{"formula": "LiHg11Se6Te6", "sg": "P1", "case": "middle pair", "xc": "r2SCAN", "closest separation of the Li atom pair [Å]": 7.074}
{"formula": "ordered LuSe0.75S0.25", "sg": "Pm-3m", "xc": "PBEsol", "compression modulus [GPa]": 98}
{"formula": "InGaAl2Sb4", "sg": "P-42m", "case": "Sn on the In site (Sn_In), 1 in 6", "xc": "PBEsol", "electronic DOS in a window of about ±0.4 eV centered on the Fermi energy [states/eV per atom]": 0.415}
{"formula": "Sn2Pb3STe4", "sg": "Imm2", "xc": "PET-MAD-S 1.6 (machine-learned potential)", "ΔHf [eV atom⁻¹]": -0.45}